{"compound": "alpha-cristobalite SiO2 (101) surface carrying 4.9 × 10¹⁴ single silanols/cm²", "system": "band of the antisymmetric Si-O stretch of O bonded to two Si (one mode per cell) at the reacting site before the step O-SiMe3* + SiH(NMe2)3 → O-SiH(NMe2)2* + SiMe3(NMe2) (earlier: SiMe3(NMe2) binds at O-H and loses NMe2 as HNMe2), 1.6 nm² supercell", "method": "PBEsol", "remark": "such values missed their lab check in r2SCAN+rVV10", "harmonic vibrational frequency [cm⁻¹]": 1055}